DFT results

Within r²SCAN + dilute-defect thermodynamics, silicon on the tungsten site (Si_{W}) in tetragonal WSi2 (space group I4/mmm, no. 139) (remark: not checked against measurements; may not be converged with the cell's size) is found to have an E_f^eff (300 °C, stoichiometric) of 4.12 eV, an Arrhenius formation energy at 300 °C in Si-rich material (0.2 at.% excess Si) of 1.10 eV and an Arrhenius formation energy at 300 °C in W-rich material (0.2 at.% excess W) of 9.35 eV.